DFT results

* AlN (wurtzite), Sc content 25% of cation sites, zero external stress, random alloy modelled by one Al36Sc12N48 SQS: r2SCAN+rVV10 Bader charge of Al (average) 2.50 e, Bader charge of Sc (average) 1.89 e, Bader charge of N (average) -2.34 e
* diamond cubic Si in Fd-3m, cubic, B_Si-Fe_i associate, charge +1, spin 2, about Cs symmetry, nucleus: Fe with 1 B at 2.17 Å and 9 Si at 2.44 to 2.87 Å, part of the defect and with the most spin: HSE (remark: transition-metal guests' couplings missed their lab check; the orbital term is left out, and may be large) ⁵⁷Fe isotropic HFC constant -13.0 MHz, anisotropic ⁵⁷Fe hyperfine coupling constant b (A∥ = a + 2b) 3.22 MHz
* F in place of one Zr atom 4.6 Å below the Si-terminated ZrSi2(021) surface, axes c < a < b, F relaxes off the site: rev-vdW-DF2 (remark: this method missed its lab check on pure metals) F_Zr defect formation energy with chemical potentials fixed by gas-phase HF minus ½ H2 for F and the elemental solid for Zr 4.52 eV
* Si–Si bond cleavage in the silicon cluster model Si(SiH3)F2-SiH3 by HF2⁻ in the presence of NH4⁺ in aqueous solution, associative route in 1 M pre-associated etchant with 3 extra explicit solvent waters: PBE0-D3(BJ)/SMD//B3LYP-D4 (remark: this method missed its lab check) ΔGRC relative to isolated reactants (T = 25 °C) 27.3 kJ mol⁻¹, free energy of the Si–F bond-forming transition state TS1 relative to the isolated reactants at 25 °C 27.2 kJ mol⁻¹, free energy of intermediate 1 (adduct) at 25 °C with respect to the separated reactants 4.3 kJ mol⁻¹, Gibbs free energy change at 25 °C from the separated reactants to the second intermediate, with the bond broken and a new group bonded to the central atom 64.5 kJ mol⁻¹, Gibbs free energy of intermediate 3 (bond cleaved, new group on the central atom) relative to the separated reactants at 25 °C 43.2 kJ mol⁻¹, ΔG of the product complex vs. separated reactants (25 °C) -104.8 kJ mol⁻¹
* cubic NiAl in Pm-3m, cubic, migration of the Ar interstitial, at the energy maximum along the 3D migration pathway, 2 Ni and 3 Al around Ar, host Al pushed off regular sites: r²SCAN closest Ar-Ni contact 2.10 Å, closest Ar-Al contact 2.16 Å, distance from Ar to the nearest ideal Al lattice site (vacant) 1.44 Å, Ar hop length 1.05 Å
* electron-impact cracking of RuF5 gas to RuF4⁺ + F + 2e⁻: B2GP-PLYP-D3(BJ)//ωB97X-D3(BJ) (remark: not checked against measurements; a ground state's spin is unsure) 0 K thermochemical limit for the reaction 14.13 eV
* bare Cu(111) vs. methylated a-SiO2 as a SiOCH model (2.8 nm⁻² Si-CH3, 1.4 nm⁻² OH), initial uptake of (ethylcyclopentadienyl)(pyrrolyl)ruthenium after the inhibitor (dimethylamino)trimethylsilane (100 Pa; a full layer wherever it stays), precursor partial pressure 10 Pa: transition-state theory on r2SCAN+rVV10 (no better than guessing on published processes) (remark: this method missed its lab check on sticking probabilities; first steps on ideal surfaces, not a film's selectivity; one patch of a glass that a learned potential made; the slab may have a lower form; this approach missed its lab check on selectivity; uptake on Cu(111) may be too high; uptake on SiOCH is rough) log10 of the relative uptake rate on Cu(111) versus SiOCH at 150 °C 18.7, log10 of the relative uptake rate on Cu(111) versus SiOCH at 350 °C 9.7
* wurtzite-type AlN with zinc substituted on 8.33% and hafnium on 8.33% of the cation sites, film orientation (0001), +1% biaxial strain, single quasi-random Al40Zn4Hf4N48 supercell, mono-domain: GGA-PBEsol (remark: the same calculation in r2SCAN+rVV10 missed its lab check) d33,f along the film normal 7.72 pm/V
* the reaction SiF* + H* → HF* + Si* on Si-terminated C54-TiSi2(111): optB88-vdW//rev-vdW-DF2 (remark: the same calculation in rev-vdW-DF2 missed its lab check; a lower path, on which other bonds change too, may exist) ΔE‡ from the separately adsorbed reactants 1.72 eV
* reorganized form of the bare monoclinic HfO2 (001) facet after removal of 0.9 O/nm² and addition of 2 Cl in place of each, 1.05 nm² slab cell: RPBE//r2SCAN+rVV10 change in the vacuum level from the unmodified surface, with potentials aligned deep in the slab 0.34 eV
* cubic In2O3, Mg_In-V_In associate, charge 0, spin 1, on the In site with 6 O at a mean 2.18 Å and the In site with 6 O at a mean 2.19 Å, about C1 symmetry, nucleus: In with 5 O at 2.09 to 2.16 Å, 3.71 Å from the atom with the most spin: HSE CQ(¹¹⁵In) 257 MHz, EFG asymmetry parameter η 0.14, local spin population from Voronoi analysis 0.002 electrons, net s-electron spin within the atom's projector augmented-wave sphere -0.001 electrons, PAW-sphere p spin population of the atom -0.001 electrons, Nd↑ − Nd↓ in the atom's PAW sphere 0.001 electrons
* wurtzite-type GaN with calcium substituted on 16.7% and tin on 16.7% of the cation sites, zero external stress, random alloy modelled by one Ga32Ca8Sn8N48 SQS, no domain walls: HSE (remark: not checked against measurements) stiffness matrix element C11 262 GPa, stiffness matrix element C12 114 GPa, stiffness matrix element C13 96 GPa, stiffness matrix element C33 257 GPa, stiffness matrix element C44 71 GPa
* polar o-Hf0.5Zr0.5O2 with 6.25% of the cations replaced by Y and 1.56% of the O sites left vacant as compensation, (111) film, +3% biaxial strain, Hf15Zr15Y2O63 SQS cell, single domain, axis 1 = long axis, axis 3 ∥ P (fluorite reference): LDA (remark: not checked against measurements) d33,f along the film normal 2.90 pm/V
* cubic TiN in Fm-3m, cubic, densely packed B-step with triangular microfacets on the N termination of the (111) surface, unreconstructed monolayer-high step on vicinal (221) with 8.6 Å wide terraces, second most favorable edge termination in PBEsol at the midpoint of the chemical potential range, 2-fold N as its least coordinated atom, 0.33 extra N atoms per step repeat over bulk plus terraces: r2SCAN+rVV10 on rescaled PBEsol geometries (remark: such dipoles came out smaller than the few measured ones) dipole moment per step-edge period μ_step (positive for a work function decrease) -0.207 D
* amorphous oxide with a metal composition of In:Ga:Zn = 2:2:1, In atom (bonded to 5 O at 2.04 to 2.61 Å), no defects, quench #4: HSE06 on r2SCAN geometries (remark: such values missed their lab check, which had only other elements; a learned potential made the glass) ¹¹⁵In quadrupole coupling C_Q (eQV_zz/h) -265 MHz
* gas-phase ion-pair formation e⁻ + Rh(iPr-amd)(CO)2 → Rh(CO)2⁻ + iPr-amd⁺ (rearranged) + e⁻, iPr-amd: N,N'-diisopropylacetamidinato: B2GP-PLYP-D3(BJ)//ωB97X-D3(BJ) (remark: not checked against measurements) 0 K thermochemical limit for the reaction 7.18 eV